Computed values

- Mg5SnY6 [Cmmm, No. 65]: r2SCAN meta-GGA wavelength (dip in reflectance) 490 nm, reflectance (dip in reflectance) 51 %
- Ag3CaO12Pd4 [Im-3, No. 204]: r2SCAN meta-GGA nearest neighbours (Pd–O) 2.03 Å, nearest neighbours (Ag–O) 2.04 Å, nearest neighbours (Ca–O) 2.64 Å